a 5-layer stack of MoSe2 in AbA CaC BcB CaC AbA stacking, sites lettered from the bottom, anions in capitals by r²SCAN+rVV10 (remark: not checked against measurements) => mean on-site electrostatic potential of layer 5 with respect to that of layer 4 (layers labeled from the bottom) -55.6 mV, sheet density of electrons donated by layer 4 to layer 5 above 1.57 ×10¹² cm⁻²